Computed values

Compound; Case; Functional; Remark; Transition level above valence band of 4H-SiC (+1/-1) [eV]
P on Si's site near the interface of SiO2 on the polar faces of 4H-SiC; 2.3 Å into the amorphous SiO2 from interface 2, the C face, (000-1), of 4H-SiC against SiO2, at a site bonded to 1 C + 3 O; TASK; "one site in one model; its depth differs with its charge; the same calculation in HSE06 missed its lab check"; 2.85